Zr2SiAs (space group P6_3/mmc, no. 194) by r2SCAN -> E_form -1.0 eV/atom
U2V2O9(SeO4)2 (space group P-1) by G0W0@r2SCAN -> bandgap calculated with G0W0 4.14 eV
GeTe2 (space group P2_1/c, no. 14) by r2SCAN+rVV10 -> ρ 5.36 g/cm³, formation energy with respect to competing phases 26 meV per atom, atomization energy per atom 3.04 eV/atom
NaAgP6O16 (space group P1, no. 1) by r2SCAN+rVV10 -> volume per atom 12 Å³ per atom
ZrTa2SnC2 (space group P-3m1, no. 164) by r2SCAN -> ρ 10.99 g/cm³, formation energy with respect to competing phases 64 meV per atom, atomization energy per atom 7.33 eV/atom, total DOS at the Fermi energy 0.23 per eV per atom
L21 Ni2MnSi by r2SCAN -> E_form -0.4 eV/atom
Ti10Ge5N18 (space group Cm) by r2SCAN -> elastic shear modulus 105 GPa, Young's modulus of elasticity 263 GPa
YSc2In3Se6 (space group P6_3/mcm, no. 193) by HSE06 -> calculated VBM–CBM gap 0.6 eV
TiCuH (space group P4/nmm, no. 129) by r2SCAN+rVV10 -> elastic shear modulus 71 GPa, Young's modulus of elasticity 183 GPa
Fr2Mo2O7 (110) surface (space group P-1, no. 2) by r2SCAN -> surface formation energy 0.2 J/m²
FePt2 (space group I4/mmm, no. 139) by r2SCAN -> bulk modulus B0 234 GPa
AcNi2As2 (space group P2_1/m, no. 11) by r2SCAN -> net spin moment 0.0 μB per atom
CuSc6Hf2N9 (space group R-3m, no. 166) by r2SCAN -> E_form -1.9 eV/atom
Tl3TaS4 (110) surface (space group I-43m, no. 217) by r2SCAN -> surface formation energy 0.1 J/m²
LiMg15Al2Te18 (space group P-1, no. 2), sodium dopant on a magnesium site by r2SCAN, against HSE06's band edges -> donor transition level below the conduction band minimum 1.19 eV, deepest defect energy level (above the VBM or below the CBM, whichever is closer) 1.22 eV, acceptor level position above Ev 1.74 eV
Sb2TeSe2 (space group R-3m, no. 166) by r2SCAN+rVV10 -> ρ 6.05 g/cm³, formation energy with respect to competing phases 48 meV per atom, atomization energy per atom 2.87 eV/atom
spinel Lu2CdS4 by r2SCAN -> E_form -1.9 eV/atom
MnPt2Cu (space group P4/mmm, no. 123) by r2SCAN -> volume per atom 14 Å³ per atom
red lead (Pb3O4) by HSE06 -> calculated direct band gap 2.15 eV
NaCu3Hf2O6 (space group C2/m, no. 12) by HSE06 -> calculated direct band gap 3.73 eV, calculated fundamental gap including spin–orbit effects 3.68 eV
BaO (space group P6_3/mmc, no. 194), potassium dopant on a barium site by the study of a defect (r2SCAN, against HSE06's band edges, with one trapped carrier's self-interaction removed) -> defect formation energy (DFE) with EF at the center of the band gap, under defect-favoring growth conditions -0.46 eV
Mg10ZnO10(OH)F (space group R-3m, no. 166) by r2SCAN+rVV10 -> ρ 3.81 g/cm³, formation energy with respect to competing phases 28 meV per atom, atomization energy per atom 5.10 eV/atom
CrHg8P15 (space group P3m1) by r2SCAN -> ρ 6.48 g/cm³, formation energy with respect to competing phases 125 meV per atom, atomization energy per atom 2.36 eV/atom
CsSc3O5 (010) surface (space group Cmcm, no. 63) by PET-MAD -> ΔE_ads of undissociated H2O (relaxed and computed with an ML potential) -1.01 eV
Zr2CN (space group R-3m, no. 166) by PBEsol -> Wulff-averaged surface energy 1.65 J/m², proportion of the equilibrium particle surface occupied by the dominant facet type 100 %, flatness of the Wulff construction 1, crystal elongation from the Wulff construction 1, equilibrium morphology sphericity 0.81, formation energy of a 5-nanometer particle -1.282 eV/atom
Ti3Co4Al8 (space group Fm-3m, no. 225) by r2SCAN -> net spin moment 0.0 μB per atom
Ca2Mo3O8 (space group P-1, no. 2) by r2SCAN+U+rVV10 -> ρ 4.77 g/cm³, formation energy with respect to competing phases 59 meV per atom
MgCdZn2Be4Te8 (space group P1, no. 1) by r2SCAN -> volume per atom 27 Å³ per atom
SrLa2Te4 (space group I-42d) by r2SCAN+rVV10 -> volume per atom 33 Å³ per atom
Cs2UO4 (space group I4/mmm) by r2SCAN+rVV10 -> volume per atom 20 Å³ per atom
TlV4Se5S3 (space group Cm) by r2SCAN -> bulk modulus B0 27 GPa
Cu2MgTiO4 (space group C2/m, no. 12) by DD-r2SCANH with spin-orbit coupling -> bandgap difference (lowest direct − fundamental, DD-r2SCANH) 0.06 eV